Calculated properties

SiC (space group P6₃mc) was studied in r2SCAN (remark: signs depend on the cell's orientation), where its Pockels coefficient r51 equals 0.29 pm/V, its Pockels coefficient r13 equals 0.29 pm/V and its Pockels coefficient r33 equals -0.23 pm/V. Within r2SCAN, ordered Ge₀.₅Si₀.₅ (space group P6̄m2) (remark: signs depend on the cell's orientation) is found to have a Pockels coefficient r22 of 0.02 pm/V. BaCa3Si10O6N12 (space group P1) was studied in r2SCAN (remark: signs depend on the cell's orientation), where its Pockels coefficient r11 equals 0.29 pm/V. Within r2SCAN, MgBe₂Se₃ (space group Cc) (remark: signs depend on the cell's orientation) is found to have a Pockels coefficient r13 of 0.06 pm/V and a Pockels coefficient r23 of 0.02 pm/V. Within r2SCAN, Na5Y4Si4O16F (space group I-4) (remark: signs depend on the cell's orientation) is found to have a Pockels coefficient r13 of -0.17 pm/V. MgBe2S3 (space group Cc) was studied in r2SCAN (remark: signs depend on the cell's orientation), where its Pockels coefficient r13 equals 0.06 pm/V and its Pockels coefficient r23 equals 0.04 pm/V. alpha-quartz BeF2 (space group P3121) was studied in r2SCAN (remark: signs depend on the cell's orientation), where its Pockels coefficient r11 equals -0.08 pm/V and its Pockels coefficient r41 equals 0.02 pm/V. Na₃LiP₂O₇ (space group C222₁) was studied in r2SCAN (remark: signs depend on the cell's orientation), where its Pockels coefficient r52 equals -0.17 pm/V. Within r2SCAN, InAl₂N₃ (space group Cc) (remark: signs depend on the cell's orientation) is found to have a Pockels coefficient r62 of -0.45 pm/V, a Pockels coefficient r21 of -0.45 pm/V, a Pockels coefficient r23 of 0.27 pm/V and a Pockels coefficient r13 of 0.26 pm/V. ordered Ga₀.₂₅Al₀.₇₅N (space group Pmn2₁) was studied in r2SCAN (remark: signs depend on the cell's orientation), where its Pockels coefficient r42 equals -0.35 pm/V and its Pockels coefficient r51 equals -0.34 pm/V. CuAlTeS (space group I2₁2₁2₁) was studied in r2SCAN (remark: signs depend on the cell's orientation), where its Pockels coefficient r52 equals 0.68 pm/V, its Pockels coefficient r41 equals 0.49 pm/V and its Pockels coefficient r63 equals 0.46 pm/V. Within r2SCAN, Li₂SrSiO₄ (space group P3₁21) (remark: signs depend on the cell's orientation) is found to have a Pockels coefficient r41 of -0.03 pm/V and a Pockels coefficient r11 of 0.02 pm/V. NaAlP₂S₆ (space group Fdd2) was studied in r2SCAN (remark: signs depend on the cell's orientation), where its Pockels coefficient r42 equals -0.08 pm/V. Within r2SCAN, SrCaAl4O8 (space group Imm2) (remark: signs depend on the cell's orientation) is found to have a Pockels coefficient r51 of -0.98 pm/V, a Pockels coefficient r42 of -0.70 pm/V, a Pockels coefficient r13 of -0.68 pm/V, a Pockels coefficient r33 of -0.66 pm/V and a Pockels coefficient r23 of -0.57 pm/V. Within r2SCAN, Al₅P₃S₃ (space group Pmm2) (remark: signs depend on the cell's orientation) is found to have a Pockels coefficient r51 of -1.09 pm/V, a Pockels coefficient r23 of 1.09 pm/V, a Pockels coefficient r42 of 0.99 pm/V, a Pockels coefficient r13 of -0.79 pm/V and a Pockels coefficient r33 of -0.27 pm/V. Within r2SCAN, chalcopyrite CuAlS₂ (remark: signs depend on the cell's orientation) is found to have a Pockels coefficient r41 of -0.16 pm/V and a Pockels coefficient r63 of -0.06 pm/V. Within r2SCAN, IrSbS (space group Pca2₁) (remark: signs depend on the cell's orientation) is found to have a Pockels coefficient r33 of 0.09 pm/V. YAlO₃ (space group Pmc2₁) was studied in r2SCAN (remark: signs depend on the cell's orientation), where its Pockels coefficient r42 equals 0.32 pm/V. AlN (space group R3m) was studied in r2SCAN (remark: signs depend on the cell's orientation), where its Pockels coefficient r13 equals 0.51 pm/V, its Pockels coefficient r51 equals 0.43 pm/V and its Pockels coefficient r22 equals -0.13 pm/V. Within r2SCAN, metanatrolite (Na2Al2Si3O10) (space group C2) (remark: signs depend on the cell's orientation) is found to have a Pockels coefficient r22 of -0.02 pm/V. Within r2SCAN, ordered ZnGe₀.₅Si₀.₅N₂ (space group P2₁) (remark: signs depend on the cell's orientation) is found to have a Pockels coefficient r43 of 0.19 pm/V, a Pockels coefficient r22 of -0.16 pm/V, a Pockels coefficient r61 of 0.14 pm/V, a Pockels coefficient r12 of -0.13 pm/V, a Pockels coefficient r41 of -0.10 pm/V and a Pockels coefficient r63 of -0.07 pm/V. ZnGaAlF₆ (space group P312) was studied in r2SCAN (remark: signs depend on the cell's orientation), where its Pockels coefficient r41 equals -0.89 pm/V and its Pockels coefficient r22 equals -0.55 pm/V. zinc-blende BeTe was studied in r2SCAN (remark: signs depend on the cell's orientation), where its Pockels coefficient r41 equals 0.08 pm/V. Within r2SCAN, InAl3N4 (space group Cm) (remark: signs depend on the cell's orientation) is found to have a Pockels coefficient r62 of -0.45 pm/V, a Pockels coefficient r23 of -0.45 pm/V, a Pockels coefficient r42 of -0.32 pm/V and a Pockels coefficient r31 of 0.26 pm/V.